Calculated properties

Task: estimate the r2SCAN+rVV10 result for a surface N atom (bonded to 5 Ti, and to Si of the adsorbate; 0.3 Å above the adsorbate-free surface's top heavy atom) beside the adsorbed product of the step SiMe3(NHSiMe3) → SiMe3* + NHSiMe3* on clean (100)-oriented TiN surface (at a coverage of 0.86/nm²) (remark: the program warned about the relaxation's electronic state; the product may have lower forms).
Answer: shortest bond length N-Ti 2.24 Å, longest bond length N-Ti 2.43 Å and bond length N-Si (to the adsorbate) 1.75 Å